Computed values

When Ti2ZnAl (P4/mmm) is calculated with DFT-r2SCAN, the magnetization is 0.36 T and the spin polarization P at the Fermi energy is 29 %.
When K2NiF5 (P4/mmm) is calculated with r2SCAN+U, the formation enthalpy is -2.57 eV per atom.
When Pd2RhTe6 (P-31m) is calculated with r2SCAN+rVV10, the average volume per atom is 24.3 Å³/atom.
When La2ScMg (P4mm) is calculated with DFT-r2SCAN, the formation enthalpy is -0.01 eV per atom.
We ran r2SCAN+rVV10 on PbCl2-type BaBrCl (Pnma) and found that its pressure coefficient of the band gap dE_g/dP is -161 meV/GPa, its calculated ∂E_g/∂(ln V) is 3.49 eV, its calculated slope of the minimum direct gap vs. ln(V/V_0) is 2.76 eV and its bulk modulus is 21.7 GPa.
We ran r2SCAN+rVV10 on CoS6F2 (P-1) and found that its CBM effective mass is 18.00 m_e.
We ran DFT-r2SCAN on Sc2CrGaC (P4/mmm) and found that its per-atom electron population of the occupied Sc(3d) states is 1.8, its occupied Sc 3d band centre relative to E_F is -2.19 eV, its per-atom electron population of the occupied Cr(3d) states is 4.9, its occupied Cr 3d band centre relative to E_F is -1.93 eV, its per-atom electron population of the occupied Ga(4s) states is 1.3 and its occupied Ga 4s band centre relative to E_F is -6.41 eV.
When rock-salt zirconium monoarsenide is calculated with DFT-r2SCAN, the reflectance at 450 nm is 41 %, the reflectance at 550 nm is 39 %, the reflectance at 633 nm is 35 % and the reflectance at 650 nm is 35 %.
We ran DFT-r2SCAN on Sr3Rh2P (R-3c) and found that its phosphorus electric field gradient (V_zz) is -5.93 ×10²¹ V/m² and its η_Q(P) is 0.00.
We ran DFT-r2SCAN on CrFeIr6 (P-6m2) and found that its total magnetic moment per atom is 0.12 μB/atom.
When ScIr2Al (Fm-3m) is calculated with DFT-r2SCAN, the reflectance at 450 nm is 32 %, the reflectance at 550 nm is 61 %, the reflectance at 633 nm is 61 % and the reflectance at 650 nm is 60 %.
We ran DFT-r2SCAN on Ti2Rh5Sn (Pbam) and found that its per-atom electron population of the occupied Sn(5p) states is 2.8 and its occupied Sn 5p band centre relative to E_F is -4.02 eV.
We ran DFT-r2SCAN on alpha-HC(NH2)2SnI3 (Amm2) and found that its tin electric field gradient (V_zz) is 3.63 ×10²¹ V/m², its η_Q(Sn) is 0.35, its carbon electric field gradient (V_zz) is 4.03 ×10²¹ V/m², its η_Q(C) is 0.62, its nitrogen electric field gradient (V_zz) is -6.58 ×10²¹ V/m² and its η_Q(N) is 0.22.
When Au3Cd5 (I4/mcm) is calculated with DFT-r2SCAN, the reflectance at 450 nm is 80 %, the reflectance at 550 nm is 81 %, the reflectance at 633 nm is 82 % and the reflectance at 650 nm is 82 %.
We ran r2SCAN+U on TlNpO(PO4) (C2/c) and found that its calculated min. direct gap is 1.85 eV and its calculated E_g^SOC is 1.72 eV.
We ran DFT-r2SCAN on Ti4GeBi2 (I4/mcm) and found that its total magnetic moment per atom is 0.00 μB/atom.
We ran DFT-r2SCAN on La2Ir3PdAs4 (P-4m2) and found that its reflectance at 450 nm is 41 %, its reflectance at 550 nm is 38 %, its reflectance at 633 nm is 41 % and its reflectance at 650 nm is 43 %.
We ran DFT-r2SCAN on CaZr2Pd9 (P4/mmm) and found that its average Ca Bader charge is 1.32 e, its average Zr Bader charge is 1.81 e and its average Pd Bader charge is -0.55 e.
We ran r2SCAN+rVV10 on GaRhO3 (Cmc21) and found that its bulk modulus B is 115 GPa.
We ran DFT-r2SCAN on FeNiPd (I4mm) and found that its elastic shear modulus is 66.8 GPa, its elastic modulus is 179 GPa, its Poisson's coefficient ν is 0.34, its mass per unit volume is 9.70 g/cm³, its bulk modulus is 188 GPa and its universal anisotropy index (5G_V/G_R + K_V/K_R − 6) is 1.0.
When LaC (C2/m) is calculated with r2SCAN+rVV10 (remark: metallic, and in good metals electrons carry most of the heat), the ratio of bulk modulus to shear modulus is 3.80, the P-wave velocity V_P is 3.08 km/s, the speed of sound (transverse waves) is 1.36 km/s, the mean sound speed is 1.53 km/s, the Debye temperature T_D is 157 K and the theoretical minimum κ_L is 0.38 W/(m K).
We ran r2SCAN+U shifted to the HSE06 gap on Na2CaFeO4 (I-4) and found that its n_o(589 nm) is 2.09 and its refractive index n_c at 589 nm is 1.76.
We ran DFT-r2SCAN on Na6CdF12 (R-3) and found that its formation enthalpy is -2.22 eV per atom.
When Ag2Zn7Al2 (C2/m) is calculated with DFT-r2SCAN, the plasma frequency is 6.12 eV, the rms electron group velocity at E_F is 10.1 ×10⁵ m/s, the resistivity–mean free path product (ρλ) is 14.2 ×10⁻¹⁶ Ω m², the minimum plasma frequency is 5.50 eV, the ω_p,max is 6.75 eV and the ρλ product along the best axis is 11.4 ×10⁻¹⁶ Ω m².